Calculated properties

[DFT (r2SCAN)] PtNi6Sb in Fm-3m: principal component of the electric field gradient at the nickel site = -3.85 ×10²¹ V/m², quadrupole asymmetry parameter for nickel = 0.93, Ni quadrupolar coupling magnitude = 15.1 MHz, highest Ni NQR frequency = 8.56 MHz, principal component of the electric field gradient at the platinum site = 0.00 ×10²¹ V/m², principal component of the electric field gradient at the antimony site = 0.00 ×10²¹ V/m²
[r2SCAN+rVV10] TiTa2Te6 in C2/m: electron occupation of the 3d subshell per titanium atom = 2.8, occupied Ti 3d band center relative to the Fermi level = -2.33 eV, electron occupation of the 5d subshell per tantalum atom = 4.1, occupied Ta 5d band center relative to the Fermi level = -2.76 eV, electron occupation of the 5s subshell per tellurium atom = 1.8, occupied Te 5s band center relative to the Fermi level = -11.47 eV